Calculated properties

delta-TiH2 in Fm-3m, (111) surface, 5.1 Å film by DFT (PBE) => work function 4.16 eV
trigonal Ge5C in P3m1, neutral He interstitial defect (He_i), 24-atom supercell, C-rich conditions by SCAN (remark: doubtful: it includes the strain energy of another functional's geometry) => defect formation energy 0.89 eV
trigonal Sc2VN3 in P-3m1, Hf-for-vanadium substitution (Hf_V), on 1 of 4 sublattice sites by optB88-vdW => density of states within about 0.4 eV of the Fermi level 0.335 states/eV per atom
NaTl-type LiCd by DFT (PBEsol) => density of states within about 0.2 eV of the Fermi level 0.341 states/eV per atom, mean Fermi velocity 10.06 10⁵ m/s
Mg4HfZrO8 in C2/m, neutral Hf-on-Mg antisite (6-fold site), 28-atom cell by DFT (r2SCAN) (remark: doubtful: the moment doesn't fit the electron count, so bands are partly filled on this k-mesh) => net spin moment of the cell 1.5 μB, largest spin moment on one atom 0.370 μB
tetragonal Ti2Pt2SiGe in P-4m2 by DFT-LDA => lattice constant a 4.126 Å, lattice constant c 11.68 Å
wurtzite InP in P63mc, Pb substituting for In, 1 in 18 by DFT (r2SCAN) => lattice constant a 4.189 Å, lattice constant c 6.868 Å, mean distance from the doped site to its 4 nearest neighbours 2.708 Å, change in volume per atom 1.313 %
hexagonal TaNbC2 (11-20) surface in P-6m2, 3.7 Å thin film by DFT (PBEsol) => surface energy 2.38 J/m2